RuAu2O2F4 (C2/m) by PBEsol -> mean distance from the Au site to its first shell of neighbours 1.977 Å